| Compound | Case | Functional | Remark | Nearest-neighbour distance from Y [Å] |
|---|---|---|---|---|
| yttrium interstitial in amorphous Ta₃N₅ | charge state +3, ground-state site in each structural model, averaged over models | r²SCAN | this method missed its lab check; a learned potential made the glass | 2.25 |